r²SCAN+U with independent particles and r²SCAN+U's gap gives cubic CaMo₂O₄ (No. 227) a ν_d of 23.3, an IPA optical dielectric constant of 4.43, an absorption coefficient at 589 nm of 0.00 per μm and a theoretical maximum solar cell efficiency for a film 50 nm thick of 0.2 %.

r²SCAN gives trigonal Ca₂GeO₄ (No. 164) a net magnetic moment μ of 0.00 μB per atom.

AMSET (on r²SCAN's bands) gives LiCa2CuN2 (P42/mnm) a μ_n (photodiode) of 26.1 cm² V⁻¹ s⁻¹ and a μ_h (photodiode) of 3.6 cm² V⁻¹ s⁻¹.

r²SCAN+rVV10 gives orthorhombic CsPdSn (No. 62) a ΔH_f of -0.44 eV atom⁻¹.